First-principles data

crystal	symmetry	system	theory	calculated band gap [eV]	expt.
Ca2MgWO6	Fm-3m, cubic	-	DFT-PBEsol	2.89	-
zinc-blende ZnSe	F-43m, cubic	-	DFT-PBEsol	1.23	band gap = 2.7 eV (zincblende, 298 K)
Ba3ZrTi2O9	Pmm2	-	DFT (LDA)	2.07	-
ordered PbHf0.5Zr0.5O3	P4/mmm, tetragonal	same cell size and shape as Pb2HfTiO6	DFT-PBEsol	2.27	-
ScAlBi2	R3m, rhombohedral	-	DFT-HSE06	0.77	-
B1 CsBr	-	-	GW (G₀W₀@PBE)	6.90	CsBr (Pm-3m): band gap = 7.3 eV
TiSiN2O	Cc, monoclinic	-	HSEsol	3.77	-
ordered PbS0.25Se0.375Te0.375	Pmm2, orthorhombic	+2% strain applied along the [001] axis	DFT (LDA)	0.48	-
MgTe	Fm-3m, cubic	-	PBE0@PBE	1.68	MgTe (phase not stated): band gap = 3.6 eV
Mo2RuCuAl8	Pmm2, orthorhombic	-	DFT-PBEsol	0.00	-
CrSBr	-	nanosheet, uniaxially strained in-plane by +2.4%, normal to a shortest lattice vector, remaining dimensions unchanged	DFT-r2SCAN	0.94	-
CeTe	Fm-3m, cubic	-	HSEsol	0.00	-
Li3Fe3NbO8	R-3m, rhombohedral	-	DFT-r2SCAN	0.00	-
WVSeTe3	P3m1, trigonal	(0001) biaxial strain, ε∥ = +2.4%, ε⊥ = 0	rev-vdW-DF2	0.00	-
NaNbO3	R3m, rhombohedral	-	B3LYP	4.10	NaNbO3 (Pbcm): band gap = 3.4 eV (photoconductivity)
Ga5N2P2As	I-4m2, tetragonal	-	BLYP	0.00	-
L12 CuNi3	-	-	DFT-r2SCAN	0.00	-
Ir3Ge7-type Mo3Sb7	-	+1.5% strain applied along the [111] axis	DFT-r2SCAN	0.00	-
Pb2AsI	Amm2, orthorhombic	-	rev-vdW-DF2	0.18	-
ZnCl2	R-3m, rhombohedral	same cell size and shape as MnCl2	DFT (LDA)	3.56	-
CsBaI3	Pnma, orthorhombic	-0.75% strain applied along the [001] axis	HSE06@PBE	4.71	-
ordered AlSe0.5S0.5	-	nanosheet, biaxial in-plane strain ε = -1%	HSE06@PBE	2.87	-
InAl2As2Sb	Imm2, orthorhombic	-3% strain applied along the [001] axis	DFT-HSE06	1.18	-
ordered Ge0.3125Si0.6875	Pm, monoclinic	(001) biaxial strain, ε∥ = +1%, ε⊥ = 0	DFT-r2SCAN	0.69	-